## tetragonal (P42/nmc) HfO2 with B on 6.25% of the cation sites and compensating vacancies on 1.56% of the O sites, stress-free, one quasi-random Hf30B2O63 cell
r²SCAN results
remark: not checked against measurements; the tetragonal cell is distorted, and is tetragonal only on average
orientationally averaged ε∞: 4.57

## scandium trialuminide [Pm-3m], Ga_Al defect
RPBE on r²SCAN geometries results
remark: not checked against measurements
Ga impurity formation energy, referenced to bulk Ga and bulk Al: -0.03 eV

## N adatom on the Ru(0001) surface with an initial NH areal density of 9.8 nm⁻², surface cell area 1.02 nm²
optB88-vdW//rev-vdW-DF2 results
remark: the same calculation in rev-vdW-DF2 missed its lab check on clean surfaces
formation energy w.r.t. NH3(g) + H2(g): 0.85 eV
shift in adsorption energy vs. the clean surface (positive if weaker): 1.23 eV

## Al0.67Sc0.33N with 2.08% cation-site In doping in the layered-hexagonal (h-BN-type) phase, layers held planar, no applied stress, one SQS realization with cell contents Al31Sc16InN48
r²SCAN+rVV10 results
average Bader charge of Al: 2.51 e
average Bader charge of Sc: 1.88 e
average Bader charge of In: 1.56 e
average Bader charge of N: -2.28 e

## elemental silver [Fm-3m]
TASK results
remark: not checked against measurements
spin-summed Fermi surface area: 36.0 Å⁻²
mean Fermi velocity vF: 16.2 ×10⁵ m/s
electronic density of states at the Fermi energy, N(EF): 0.242 states/(eV atom)

## cluster of 6 Re atoms on the bare (0001) surface of α-Al2O3, minimum-energy configuration found, non-reacted with the surface
rev-vdW-DF2 results
remark: the same calculation in r2SCAN+rVV10 missed its lab check; the flat form isn't level
energy gain per atom on clustering of isolated adatoms (positive if clustering is favourable): 4.10 eV
binding energy of one atom to the rest of the adsorbed cluster, relative to an isolated adatom (positive if bound): 5.57 eV
formation energy per atom relative to the bulk metal: 2.68 eV
per-atom atomization energy of the supported cluster, to free atoms and the bare surface: 5.41 eV
energy cost of dividing into two surface-bound clusters with 4 and 2 atoms: 5.48 eV
energy cost of dividing into two surface-bound clusters with 3 and 3 atoms: 6.39 eV

## InGaZnO4 [P2/m], interstitial In, Ga and Zn ordered in rows, charge +3, on the In site with 6 O at 2.17 to 2.23 Å, atom: In with 5 O at 2.03 to 2.20 Å and 1 Zn at 2.90 Å, part of the defect
PBEsol ΔSCF on r²SCAN geometries results
remark: such values missed their lab check, which had only other elements
In 3d core-level binding energy shift relative to the average over In sites in the perfect crystal: 1.27 eV

## periclase (magnesia), N_O defect, charge +1, spin 1, about D3d symmetry, nucleus: Mg with 5 O at 2.01 to 2.10 Å and 1 N at 2.22 Å, 2.22 Å from the atom with the most spin, mean of 6 alike
DD-PBE0 on HSE06 geometries results
²⁵Mg quadrupolar coupling constant CQ: 2.62 MHz
Voronoi atomic spin population ρ: 0.010 electrons

## pristine TiN(100), reaction [C6H6N]* + Ru(EtCp)2 → EtCp* + [C6H6N]Ru(EtCp)* (Ru(EtCp)2 = bis(ethylcyclopentadienyl)ruthenium) at a full inhibitor layer of aniline (bound by aniline → C6H6N* + ½ H2; 4.5 per nm²), less one molecule per cell,, supercell area 1.78 nm², p_gas = 10 Pa
transition-state theory on rev-vdW-DF2//r²SCAN+rVV10 results
remark: not checked against measurements; a lower path may exist; from a constrained structure, not a true saddle; its electronic state is in doubt; with estimated vibrations
Arrhenius activation energy of the reaction from the adsorbed state at 250 °C: 5.07 eV
decadic logarithm of the rate coefficient in s⁻¹ for reaction out of the adsorbed state at 250 °C: -35.4

## gas-phase reaction AlMe2(OH) → AlMe(OH) + Me
ωB97M-V//PBE0-D3(BJ) results
remark: not checked against measurements
bond strength as the dissociation enthalpy at T = 298 K: 354.5 kJ mol⁻¹
reaction Gibbs free energy at 298 K and 1 bar: 311 kJ mol⁻¹
reaction Gibbs free energy at 500 K and 1 bar: 280 kJ mol⁻¹
reaction Gibbs free energy at 700 K and 1 bar: 249 kJ mol⁻¹

## p(2×1)-O/Mo(110) (0.5 ML, threefold hollow), reacted EtSH (split into C2H5S (on Mo) and H (on Mo)), coverage 0.89 × 10¹⁴ cm⁻²
r²SCAN on r²SCAN+rVV10 geometries results
remark: other products may be lower
adsorbate-modified work function: 4.40 eV

## isolated slab with 8 metal-atom layers built from bulk ferroelectric Pca21 Hf0.5Zr0.5O2 in the (111) orientation, polar axis [001], Hf planes alternating with Zr planes, O → 2 F substitution at a coverage of 4 per 45 Å² on each surface
r²SCAN+rVV10 results
remark: not checked against measurements
mean cation q_Bader (cation layer 7 from the +P face): 2.68 e
mean cation q_Bader (cation layer 8 from the +P face): 2.73 e

## 4H-carborundum, Ti_i defect, 4H polytype, charge +1, spin 3/2, about C3v symmetry, nucleus: Si with 4 C at 1.88 to 1.89 Å, 3.68 Å from the atom with the most spin, mean of 3 alike
PBEsol on HSE06 geometries results
Voronoi atomic spin population ρ: 0.018 electrons

## the gas-phase dissociative ionization e⁻ + WMe4 → WMe3 + CH3⁺ + 2 e⁻
B2GP-PLYP-D3(BJ)//ωB97X-D3(BJ) results
remark: not checked against measurements
reaction threshold energy from thermochemistry at 0 K: 12.78 eV

## Ru_i in amorphous Al2SiO5, q = +3, EF = Eg/2 above the VBM, average of the lowest-energy sites of all cells
PBEsol on r²SCAN geometries results
remark: not checked against measurements; a learned potential made the glass
solution energy relative to bulk Ru: 6.15 eV
solution energy (atomic Ru reference): -1.62 eV

## tetragonal (P42/nmc) Hf0.5Zr0.5O2 with Ti on 6.25% of the cation sites, clamped to the polar phase's (111) plane at 0% biaxial strain, in its own lowest orientation, one quasi-random Hf15Zr15Ti2O64 cell
r²SCAN results
remark: the same calculation in r2SCAN+rVV10 missed its lab check
relative energy (polar Pca2_1 film = 0): 35.6 meV per formula unit

## Si3Ge (P-4m2) with P on 6.25% of the Ge sites (7.5×10²⁰ cm⁻³), ordered alloy, periodic array of neutral dopants, at the undoped r2SCAN lattice, no spin-orbit coupling
LAK on r²SCAN geometries results
remark: the same calculation in HSE06 missed its lab check; the sampled k-points may miss some valleys
electron optical mass in the jellium-doped pure host at equal carrier density: 0.456 m_0
unscreened Drude plasma energy with the dopants replaced by jellium at the same free-electron density: 1.51 eV

## amorphous Ta50N32O18 with one Ta atom replaced by Ir, mean value over the sites sampled
RPBE on r²SCAN geometries results
remark: not checked against measurements; a learned potential made the glass; some hops differ from the host atom's; sites were chosen for an easy hop of the host's atom
dopant–vacancy pair binding energy, adjacent Ta vacancy, positive if attractive: 0.48 eV

## otherwise H-covered Si(110), band of the Ge-H stretch of GeH bonded to Ge and two Si (one mode per cell) at the reacting site before the step GeH3* → GeH* + H2(g) (at two bonded surface atoms (Ge-GeH3 and Ge-H)), 1.3 nm² cell
rev-vdW-DF2 results
remark: not checked against measurements
infrared band strength per cell for out-of-plane polarisation: 9.8 km/mol

## tetragonal P42/nmc ZrO2 with Mg substituting 3.12% of the cation sites and charge-compensating vacancies on 1.56% of the O sites, polar-phase (001) in-plane lattice, ε∥ = -2%, this phase in its lowest-energy epitaxial orientation, single quasirandom Zr31MgO63 supercell
r²SCAN+rVV10 results
V/N_cation: 32.69 Å^3
(σxx + σyy)/2 with z along the plane normal, tensile positive: -7.3 GPa

## RuCp2 adsorbed on a free monolayer of h-BN, coverage 0.74 per nm², intact
r²SCAN+rVV10 results
min. nonbonded d(H···B), H in adsorbate, B in surface: 2.76 Å

## a-In–Ga–Zn–O with cation ratio In:Ga:Zn = 1:3:2, Zn atom (bonded to 4 O; 2.56 Å from the defect) at interstitial H (charge +1; as a hydroxyl; nearest metals Ga at 2.5 Å, Zn at 2.6 Å, Zn at 2.6 Å, Zn at 2.7 Å and Zn at 2.7 Å)
LAK on r²SCAN geometries results
remark: such values missed their lab check; a learned potential made the glass; the sign means little, as η is near 1
⁶⁷Zn NQCC (C_Q): 25.2 MHz

## the gas-phase dissociative electron attachment e⁻ + IrOF2 → IrOF + F⁻
B2GP-PLYP-D3(BJ)//ωB97X-D3(BJ) results
remark: not checked against measurements
reaction threshold energy from thermochemistry at 0 K: -0.27 eV

## beta-trisilicon tetranitride [P6_3/m], Sn_Si defect, total magnetic moment 1 μB for q = -1 and 0 μB for q = -2
r²SCAN + one-dimensional multiphonon theory with HSE06 coupling results
remark: one charge is never the lowest (negative U); it has rearranged away from the named sites; one vibration describes it poorly; depends on where the coupling is taken; such values missed their lab check badly, and real capture can be far faster
σn(T = 300 K) for direct multiphonon capture of an electron at a defect of charge -1: 3.5e-18 cm²

## clean C54-TiSi2(001) slab, W atom (bonded to 6 F, and to 2 Si and Ti of the surface) of intact adsorbed WF6, coverage 0.64 × 10¹⁴ cm⁻²
PBEsol ΔSCF on r²SCAN+rVV10 geometries results
remark: not checked against measurements; the thin slab distorts; the surface is metastable, as it has a lower form; at best metastable, as a reacted form is lower; less sure for a transition metal in a compound
ΔEB(W 4f7/2) relative to W bound to 6 F in WF6(g), with the adsorbate-free work function φ added to the Fermi-referenced EB: -8.15 eV

## AlN(0001), with NH2 on three in four of the top Al atoms and NH3 on the rest, tris(acetylacetonato)ruthenium adsorbed, 1.00 nm² cell
transition-state theory on HSE06-D3(BJ)//r²SCAN+rVV10 results
remark: not checked against measurements; crowded by its periodic images; the polar slab has an unscreened field
activation energy of non-dissociative desorption at 250 °C (Arrhenius): 0.83 eV
150 °C rate constant for desorption as the intact molecule, as log10(k/s⁻¹): 10.5
250 °C rate constant for desorption as the intact molecule, as log10(k/s⁻¹): 12.4

## low-cristobalite SiO2 (101) facet terminated by single silanols at 4.9/nm², surface O atom (bonded to H and Si, and to In of the adsorbate; donating an H bond to O; 0.1 Å below the adsorbate-free surface's top heavy atom) beside the adsorbed product of the step O-H* + InMe3 → O-InMe2* + CH4, coverage 0.61 × 10¹⁴ cm⁻²
r²SCAN on r²SCAN+rVV10 geometries results
remark: the product may have lower forms
ground-state QTAIM charge of O: -1.47 e
Bader charge on O in the core-hole state, including the charge of the hole: -0.90 e

## non-crystalline Ga2O3, O atom (bonded to 3 Ga; 2.80 Å from the defect) at an O vacancy holding two H (charge +2; as one H on metal and a hydroxyl; the missing O was bonded to 3 Ga; nearest metals Ga at 1.8 Å, Ga at 1.9 Å, Ga at 2.4 Å, Ga at 3.1 Å and Ga at 3.5 Å)
r²SCAN results
remark: not checked against measurements; a learned potential made the glass; without the cell's charged background, about 0.2 eV higher per unit of positive charge; with the core hole its sign may differ
initial-state contribution to the O 1s binding energy shift from the average over O atoms in the defect-free film: 0.01 eV
initial-state chemical shift of the O 1s XPS binding energy from the same atom's defect-free value: -0.25 eV

## the gas-phase reaction BiMe2(iBu) → BiMe2 + iBu
a collision-limit estimate on ωB97M(2)//PBE0-D3(BJ) results
remark: not checked against measurements
upper-bound log10 k(p→∞) at 200 °C, with k in s⁻¹: -3.6
upper-bound log10 k(p→∞) at 300 °C, with k in s⁻¹: 0.5
upper-bound log10 k(p→∞) at 400 °C, with k in s⁻¹: 3.3

## wurtzite GaN with B on 16.7% of the cation sites, (0001) film at 0% biaxial strain, one quasi-random Ga40B8N48 cell
r²SCAN+rVV10 results
remark: not checked against measurements; functionals disagree widely
square of the thickness-mode electromechanical coupling factor kt: 0.0 %

## [Ru(NH3)3(OH)(H2O)2]⁺(aq), octahedral, S = 0
ωB97M-V/SMD//B3LYP-D4 with no outer waters results
Ru IAO atomic charge: 0.78 e
average IAO charge per NH3 ligand: 0.22 e
⟨q_IAO⟩ of the H₂O ligands: 0.11 e
IAO charge on the hydroxide ligand: -0.66 e
intrinsic atomic orbital (IAO) charge of the most positive hydrogen: 0.430 e

## antipolar orthorhombic (Pbca) ZrO2 doped with 18.8 cat.% Yb, charge-compensated by oxygen vacancies on 4.69% of the O sites, no applied stress, one SQS realization with cell contents Zr26Yb6O61
r²SCAN results
remark: not checked against measurements; a more distorted form of the stress-free antipolar phase is lower
shortest lattice parameter of the pseudocubic cell: 5.132 Å
intermediate pseudocubic lattice parameter: 5.140 Å
longest edge of the pseudocubic cell: 5.245 Å